Ag3Al5 (Cm) by PBEsol -> atomic volume 16.2 A^3/atom
Fe4PdNi7 (P-1), neutral Fe vacancy (V_Fe) (next to 3 Fe and 9 Ni), 24-atom cell by vdW-DF-cx -> D(E) averaged from about 0.4 eV below to about 0.4 eV above E_F 1.030 states/eV per atom, electron spin polarization in an energy window around E_F -58.54 %, total spin moment m_s of the cell 28.99 Bohr magnetons, largest on-site spin moment 2.884 Bohr magnetons
Be2Zn2STe3 (P-4m2), neutral Te-on-Be antisite defect (Te_Be), 32-atom cell, from the pure elements by HSE06 (remark: doubtful: it includes the strain energy of another functional's geometry) -> formation energy 3.45 eV
Y5AgZn2 (Fmmm), Lu substituting for Y (Lu_Y) (15-fold site), 1 in 20 by PBEsol -> substitution energy 0.08 eV
RbAlPH (P63mc) by r2SCAN -> atomic volume 21.8 A^3/atom
Y2RhPt5 (Pbam) by HSE03 -> D(E) averaged from about 0.4 eV below to about 0.4 eV above E_F 0.668 states/eV per atom
Sr4SnO6 (R-3c), In substituting for Sn (In_Sn), 1 in 4 by PBEsol -> substitution energy 2.49 eV
MgHf2Rh4Zn (R-3m), neutral Rh-on-Zn antisite defect (Rh_Zn), 32-atom cell, from the pure elements by PBEsol -> formation energy 1.41 eV
LiC2HO2 (P-1), (010) surface, 4.7 Å film by optB88-vdW -> surface formation energy 0.44 J/m2
HfFeGe (P4/nmm), (100) surface, 9.6 Å film by PBEsol -> D(E) averaged from about 0.2 eV below to about 0.2 eV above E_F 0.793 states/eV per atom, electron spin polarization in an energy window around E_F -15.89 %, largest on-site spin moment 1.560 Bohr magnetons
WSnS3Se (Imm2) by PBEsol -> atomic volume 22.8 A^3/atom
Pt5Sn (Cmmm) by PBEsol -> lowest zone-centre optic mode frequency (negative when imaginary) 81.11 cm⁻¹
Mg3Nb6O11 (P-3m1), Al substituting for Mg (6-fold site), 1 in 6 by r2SCAN+rVV10 -> substitution energy 0.43 eV
chalcopyrite ZnSnAs2 (I-42d), Ga substituting for Zn (Ga_Zn), 1 in 8 by HSE06 (remark: doubtful: it includes the strain energy of another functional's geometry) -> substitution energy 0.75 eV
NaTaOCl4 (C2/m), sheet, 2 layers by optB88-vdW (remark: doubtful: the cells may differ in a second way, such as a distortion that only some of them made, so their differences needn't come from the stated change) -> m_e* 1.01 m_e
WMoS2Te2 (P2/m), sheet, 3 layers by SCAN+rVV10 (remark: doubtful) -> EA 3.42 eV